Simulation summary

| Crystal | Theory | Ir-C bond length in the transition state (breaking bond) [Å] | Magnitude of the TS imaginary frequency with the slab atoms held fixed [cm⁻¹] | Bader charge on the adsorbate in the transition state (net) [e] | E$_{ZPE}$(TS) − E$_{ZPE}$(IS) [eV] |
|---|---|---|---|---|---|
| the reaction Ir(CO)* → Ir* + CO* on Ir(211) | rev-vdW-DF2 | 2.41 | 192 | -0.21 | -0.03 |